Computed values

Q: What does DFT-r2SCAN give for Ir1 Ni1 Si1 (F-43m, cubic) (remark: −0.71 eV on another face)?
A: The r²SCAN adsorption energy difference ΔE_H* − ΔE_O* is -1.01 eV.

Task: estimate the DFT-HSE06 result for N4 Ti1 Zn2 Zr1 (Pc, monoclinic).
Answer: volume 11.4 Å3/atom

Q: What does DFT-r2SCAN give for O17 Si8 (Cmm2, orthorhombic)?
A: The density is 1.83 g/cm3, the E_compound − E_competing phases is 38 meV per atom and the cohesive energy Ec is 6.29 eV atom⁻¹.

Q: What does DFT-r2SCAN give for B1 Re1 Si1 (I4mm, tetragonal)?
A: The B0 is 285 GPa.

Q: What does DFT-r2SCAN give for Ca3 Li1 Mg3 S8 Y1 (R-3m, rhombohedral)?
A: The ΔHf is -2.06 eV atom⁻¹.

Q: What does HSEsol give for Be7 Cu16 Si7 Sn1 Sr1 Te32 (P-42m, tetragonal)?
A: The theoretical band gap is 0.76 eV.

Q: What does DFT-HSE06 give for Mo4 S35 (P-1, triclinic)?
A: The theoretical band gap is 1.50 eV.

Q: What does DFT-r2SCAN give for the (10-11) surface of Co2Sb3As3 (R-3)?
A: The r2SCAN energy change on adsorption of H2 without dissociation is -0.49 eV.